DFT results

## grain-boundary diffusion of Ti in the Σ9 (114)[1-10] symmetric tilt boundary of bcc Mo
PBEsol results
remark: the same calculation in r2SCAN missed its lab check
segregation energy from the energetically most favorable site in bulk molybdenum (negative if exothermic): -0.20 eV